Computed values

GaAs (F-43m), ordered alloy with P substituting for 1 of 8 As atoms, neutral Ga8As7P cell of symmetry F-43m, in shear on (111) along [11-2], other stresses relaxed; r²SCAN; ε⊥ (normal to the slip plane) at shear strain γ = 42%: -1.5 %; ε⊥ (normal to the slip plane) at shear strain γ = 45.5%: -1.8 %; ε⊥ (normal to the slip plane) at shear strain γ = 49%: -2.2 %